{"compound": "PtNiCu₂", "space_group": "C2/m, no. 12", "method": "r2SCAN", "near-Fermi-level density of states (DOS, window half-width ≈ 0.2 eV) [states/eV per atom]": 0.566}
{"compound": "Y₂AlSnSi₂ (010) surface", "space_group": "C2/m, no. 12", "system": "4.2 Å thick film", "method": "revPBE", "near-Fermi-level density of states (DOS, window half-width ≈ 0.2 eV) [states/eV per atom]": 0.481}
{"compound": "TiMoN₂ (112̄0) surface", "space_group": "P6̄m2, no. 187", "system": "7.2 Å thick film", "method": "PBE", "near-Fermi-level density of states (DOS, window half-width ≈ 0.2 eV) [states/eV per atom]": 0.782}
{"compound": "Hf2ZrCN2", "space_group": "I4mm", "system": "(110) surface, 4.5 Å film", "method": "r2SCAN", "remark": "doubtful", "near-Fermi-level density of states (DOS, window half-width ≈ 0.2 eV) [states/eV per atom]": 0.419}
{"compound": "ordered Mg₀.₅Zn₀.₅", "system": "(100)-oriented slab, ~8 Å slab cut parallel to {11-20} of the hexagonal parent structure, with Al occupying the outermost Mg sites", "method": "AM05", "near-Fermi-level density of states (DOS, window half-width ≈ 0.2 eV) [states/eV per atom]": 0.391}
{"compound": "HfTiGeSi3", "space_group": "C2", "system": "(100) surface, 8.6 Å film", "method": "r2SCAN+D3(BJ)-ATM", "remark": "doubtful", "near-Fermi-level density of states (DOS, window half-width ≈ 0.2 eV) [states/eV per atom]": 0.400}
{"compound": "tetragonal WSi2", "space_group": "I4/mmm", "system": "(110) surface, 11.4 Å film", "method": "PW91", "near-Fermi-level density of states (DOS, window half-width ≈ 0.2 eV) [states/eV per atom]": 0.494}
{"compound": "MnP-type VS (100) surface", "system": "11.7 Å thick film", "method": "PBE", "near-Fermi-level density of states (DOS, window half-width ≈ 0.2 eV) [states/eV per atom]": 0.869}
{"compound": "CoNiGeSi (110) surface", "space_group": "Pmm2, no. 25", "system": "8.9 Å thick film", "method": "PBEsol", "remark": "doubtful: the cells may differ in a second way, such as a distortion that only some of them made, so their differences needn't come from the stated change", "near-Fermi-level density of states (DOS, window half-width ≈ 0.2 eV) [states/eV per atom]": 0.664}
{"compound": "rock-salt MnO", "space_group": "Fm-3m", "system": "(001) surface, 13.3 Å film", "method": "PBE", "remark": "not the ground state; doubtful", "near-Fermi-level density of states (DOS, window half-width ≈ 0.2 eV) [states/eV per atom]": 0.367}
{"compound": "TiTaS₂ (100) surface", "space_group": "Imm2, no. 44", "system": "4.9 Å thick film", "method": "PBEsol", "near-Fermi-level density of states (DOS, window half-width ≈ 0.2 eV) [states/eV per atom]": 0.537}
{"compound": "orthorhombic PtSi (001) surface", "system": "12.0 Å thick film", "method": "PBEsol", "near-Fermi-level density of states (DOS, window half-width ≈ 0.2 eV) [states/eV per atom]": 0.331}
{"compound": "Ag2CuAl", "space_group": "Cm", "system": "(010) surface, 8.9 Å film", "method": "PBEsol", "near-Fermi-level density of states (DOS, window half-width ≈ 0.2 eV) [states/eV per atom]": 0.336}
{"compound": "Sr₂N", "space_group": "R3̄m, no. 166", "method": "r2SCAN+D3(BJ)", "near-Fermi-level density of states (DOS, window half-width ≈ 0.2 eV) [states/eV per atom]": 0.288, "Fermi velocity averaged over the Fermi surface [10⁵ m/s]": 5.124}
{"compound": "Pt₂Ga₃ (0001) surface", "space_group": "P3̄m1, no. 164", "system": "10.4 Å thick film", "method": "WC", "remark": "doubtful", "near-Fermi-level density of states (DOS, window half-width ≈ 0.2 eV) [states/eV per atom]": 0.195}
{"compound": "Nb2SC MAX phase", "space_group": "P63/mmc", "method": "PBE", "near-Fermi-level density of states (DOS, window half-width ≈ 0.2 eV) [states/eV per atom]": 0.415}
{"compound": "MoP₄ (001) surface", "space_group": "C2/c, no. 15", "system": "8.2 Å thick film", "method": "PBE", "near-Fermi-level density of states (DOS, window half-width ≈ 0.2 eV) [states/eV per atom]": 0.400}
{"compound": "Ni2GeSi", "space_group": "Pmc21", "system": "(010) surface, 5.7 Å film", "method": "PBE", "near-Fermi-level density of states (DOS, window half-width ≈ 0.2 eV) [states/eV per atom]": 0.647}
{"compound": "ordered Ta₀.₅Nb₀.₅", "system": "(010)-oriented slab, approx. thickness: 14 Å, orientation: {110} (parent cubic basis)", "method": "PW91", "near-Fermi-level density of states (DOS, window half-width ≈ 0.2 eV) [states/eV per atom]": 1.294}
{"compound": "RuNiAl₂", "system": "(110)-oriented slab, thickness ≈ 10 Å, Ti substituted for the outermost Al", "method": "PBE", "near-Fermi-level density of states (DOS, window half-width ≈ 0.2 eV) [states/eV per atom]": 0.656}
{"compound": "Fe2CoNi", "space_group": "Pmmm", "system": "(110) surface, 6.1 Å film", "method": "r2SCAN", "near-Fermi-level density of states (DOS, window half-width ≈ 0.2 eV) [states/eV per atom]": 0.975, "spin polarization P close to the Fermi level [%]": -74.38, "maximum atom-resolved spin moment [Bohr magnetons]": 2.984}
{"compound": "TiSi (010) surface", "space_group": "Cmmm, no. 65", "system": "16.7 Å thick film", "method": "PBE", "near-Fermi-level density of states (DOS, window half-width ≈ 0.2 eV) [states/eV per atom]": 0.672}
{"compound": "Ti", "space_group": "Fm3̄m, no. 225", "method": "SCAN", "near-Fermi-level density of states (DOS, window half-width ≈ 0.2 eV) [states/eV per atom]": 1.534, "Fermi velocity averaged over the Fermi surface [10⁵ m/s]": 3.623}
{"compound": "NbGeSb (100) surface", "space_group": "P4/nmm, no. 129", "system": "7.4 Å thick film", "method": "PBE", "near-Fermi-level density of states (DOS, window half-width ≈ 0.2 eV) [states/eV per atom]": 0.779}
{"compound": "L10 PdAu", "space_group": "P4/mmm, no. 123", "method": "r2SCAN", "remark": "doubtful", "near-Fermi-level density of states (DOS, window half-width ≈ 0.2 eV) [states/eV per atom]": 0.541}
{"compound": "L12 ScIn3", "space_group": "Pm-3m", "system": "(111) surface, 7.7 Å film", "method": "r2SCAN", "remark": "doubtful", "near-Fermi-level density of states (DOS, window half-width ≈ 0.2 eV) [states/eV per atom]": 0.612}
{"compound": "SnGe", "space_group": "Pmma", "method": "LDA", "near-Fermi-level density of states (DOS, window half-width ≈ 0.2 eV) [states/eV per atom]": 0.062}
{"compound": "NbNiSi (110) surface", "space_group": "F4̄3m, no. 216", "system": "9.9 Å thick film", "method": "PBEsol", "near-Fermi-level density of states (DOS, window half-width ≈ 0.2 eV) [states/eV per atom]": 0.433}
{"compound": "MgCu₂SnSe₄ (100) surface", "space_group": "C2/m, no. 12", "system": "12.6 Å thick film", "method": "PBE+D3(BJ)", "near-Fermi-level density of states (DOS, window half-width ≈ 0.2 eV) [states/eV per atom]": 0.391}
{"compound": "Zr₃Ga₂ (100) surface", "space_group": "P4/mbm, no. 127", "system": "3.6 Å thick film", "method": "PBEsol", "near-Fermi-level density of states (DOS, window half-width ≈ 0.2 eV) [states/eV per atom]": 1.563}
{"compound": "Hf3TiNb2N6", "space_group": "C2/m", "system": "(100) surface, 20.0 Å film", "method": "PBE", "near-Fermi-level density of states (DOS, window half-width ≈ 0.2 eV) [states/eV per atom]": 0.364}
{"compound": "body-centered cubic Li (110) surface", "system": "14.6 Å thick film", "method": "PBE", "near-Fermi-level density of states (DOS, window half-width ≈ 0.2 eV) [states/eV per atom]": 0.507}